Computed values

Formula	System	Theory	Remark	Molecular adsorption energy (negative if bound) [eV]
bare Ru(0001)	bis(cyclopentadienyl)dimethylhafnium adsorbed on a full inhibitor layer of acetylacetone (enol) (bound by Hacac → C5H7O2* + ½ H2; 2.5 per nm²), less one molecule per cell,, 1.57 nm² cell	optB88-vdW//r2SCAN+rVV10	not checked against measurements	-1.12
TiN(111) ending in a complete oxygen layer at the would-be nitrogen sites, with every third O atom bonded to H	tetrakis(tert-butoxo)hafnium adsorbed, lateral cell area: 1.62 nm²	r2SCAN+rVV10	not checked against measurements; a lower, reacted state exists	-1.73
non-crystalline SiO2 with 4.1 surface OH groups per square nanometer	MoO2Cl2 adsorbed on a full inhibitor layer of octylphosphonic acid (bound by OctPO3H2 + OH* → PC8H18O3* + H2O; 4.1 per nm²), lateral cell area: 1.45 nm²	rev-vdW-DF2//r2SCAN+rVV10	not checked against measurements; one patch of a glass that a learned potential made; the slab has a lower form	-0.44
bare TaN(100) (cubic, distorted)	MoCl5 adsorbed, lateral cell area: 1.54 nm²	RPBE//r2SCAN+rVV10	not checked against measurements; a structure isn't fully relaxed; includes a rearrangement of the surface; its electronic state is in doubt; the ideal slab's distortion is peculiar to this cell	-5.55
wurtzite CoO(0001) with 5.7 bridging OH per nm² (a model of cobalt's native oxide)	tetrakis(dimethylamido)hafnium adsorbed on a full inhibitor layer of 3-hexyne (bound by hexyne + H* → C6H11*; 2.8 per nm²), less one molecule per cell,, 1.40 nm² cell	HSE06-D3(BJ)//r2SCAN+rVV10	not checked against measurements; it binds more strongly between the inhibitors	-0.95
bare TiC(100)	tricarbonyl(trimethylenemethane)ruthenium adsorbed, 1.21 nm² cell	r2SCAN+rVV10	not checked against measurements; a lower, reacted state exists	-1.77
amorphous WO3 with 4.1 OH per nm² (a model of tungsten's native oxide), carrying the product of O-H* + Mo(NtBu)2(NMe2)2 → O-Mo(NtBu)2(NMe2)* + HNMe2	H2 adsorbed, 1.46 nm² cell	rev-vdW-DF2//r2SCAN+rVV10	not checked against measurements; one patch of a glass that a learned potential made; the precursor's own reaction is doubtful	-0.10
bare W(110) slab	tetrakis(dimethylamido)hafnium adsorbed on a full inhibitor layer of benzenethiol (bound by PhSH → C6H5S* + ½ H2; 2.0 per nm²), less one molecule per cell,, lateral cell area: 1.48 nm²	optB88-vdW//r2SCAN+rVV10	not checked against measurements	-1.95
hydroxylated monoclinic ZrO2(-111), with 4.5 bridging OH per nm², carrying the product of Ru(C6H6)(chd) → Ru(C6H6)* + chd	H2 adsorbed, 1.33 nm² cell	rev-vdW-DF2//r2SCAN+rVV10	not checked against measurements	-0.14
bare β-Mo2N(001)	MoCl5 adsorbed, lateral cell area: 1.44 nm²	optB88-vdW//r2SCAN+rVV10	not checked against measurements; its electronic state is in doubt; r2SCAN+rVV10's magnetism here may be an artefact; the slab has a lower form	-6.42
bare Co(0001) slab	tricarbonyl(1,3-cyclohexadiene)ruthenium adsorbed, lateral cell area: 0.84 nm²	optB88-vdW//r2SCAN+rVV10	not checked against measurements	-2.42
F-terminated amorphous HfO2 (6.7 F nm⁻²)	HfCl4 adsorbed on a full inhibitor layer of aniline (bound by aniline → aniline*; 3.3 per nm²), less one molecule per cell,, lateral cell area: 1.19 nm²	optB88-vdW//r2SCAN+rVV10	not checked against measurements; includes a rearrangement of the surface; it binds more strongly between the inhibitors; one patch of a glass that a learned potential made; the slab has a lower form	-1.26
disordered RuO2 on Ru(0001) with an OH density of 3.8 nm⁻² (ruthenium native-oxide model)	H2O adsorbed on a full inhibitor layer of acetylacetone (enol) (bound by Hacac + OH* → C5H7O2* + H2O; 2.5 per nm²), lateral cell area: 1.57 nm²	optB88-vdW//r2SCAN+rVV10	r2SCAN+rVV10 missed its lab check on layers' densities and losses; its electronic state is in doubt; one patch of a glass that a learned potential made	-1.04
AlN(0001), with NH2 on three in four of the top Al atoms and NH3 on the rest, carrying the product of N-H* + MoOF4 → N-MoOF3* + HF	H2 adsorbed, 1.00 nm² cell	optB88-vdW//r2SCAN+rVV10	not checked against measurements; the polar slab has an unscreened field; the precursor's own reaction is doubtful; the reference surface relaxed to a lower form	-0.07
rutile SnO2(110) with 4.7 nm⁻² terminal OH and 4.7 nm⁻² bridging OH	MoF6 adsorbed, lateral cell area: 1.29 nm²	ωB97M-V//r2SCAN+rVV10	not checked against measurements; includes a surface proton's move; sensitive to the slab's thickness	-1.29
Cu2O(100) with 5.6 bridging OH per nm² (a model of copper's native oxide), carrying the product of O-H* + MoF6 → O-MoF5* + HF	H2 adsorbed, 1.43 nm² cell	r2SCAN+rVV10	not checked against measurements; the precursor's own reaction is doubtful	-0.06
β-Si3N4(0001) with 6.0 × 10¹⁴ cm⁻² OH and 6.0 × 10¹⁴ cm⁻² NH	(benzene)(1,3-cyclohexadiene)ruthenium adsorbed, lateral cell area: 1.50 nm²	HSE06-D3(BJ)//r2SCAN+rVV10	not checked against measurements; the slab has a lower form	-0.79
bare Cu(100) slab	RuO4 adsorbed, lateral cell area: 1.01 nm²	optB88-vdW//r2SCAN+rVV10	not checked against measurements	-2.76
amorphous Ta2O5 at 4.7 OH·nm⁻² bearing the O-Ru(EtCp)* species left when Ru(EtCp)(NC4H4) reacts with O-H* and loses its pyrrolyl ligand as pyrrole	H2 adsorbed, lateral cell area: 1.27 nm²	ωB97M-V//r2SCAN+rVV10	not checked against measurements; one patch of a glass that a learned potential made; the slab has a lower form	-0.45
Si(100)-(2×1), with one H on each dimer atom, carrying the product of Mo(cht)(CO)3 → Mo(cht)(CO)2* + CO	H2 adsorbed, lateral cell area: 1.18 nm²	r2SCAN+rVV10	not checked against measurements	-0.06
amorphous Al2O3 with 7.2 OH per nm²	bis(acetylacetonato)dioxomolybdenum adsorbed on a full inhibitor layer of acetylacetone (enol) (bound by Hacac + OH* → C5H7O2* + H2O; 3.6 per nm²), less one molecule per cell,, 1.11 nm² cell	HSE06-D3(BJ)//r2SCAN+rVV10	not checked against measurements; crowded by its periodic images; one patch of a glass that a learned potential made; the slab has a lower form	-1.11
OH/4H-SiC(0001) (one OH on every first-layer Si)	tetrakis(ethylmethylamido)hafnium adsorbed, lateral cell area: 1.80 nm²	HSE06-D3(BJ)//r2SCAN+rVV10	not checked against measurements; on the hexagonally stacked one of this polytype's two terraces	-0.85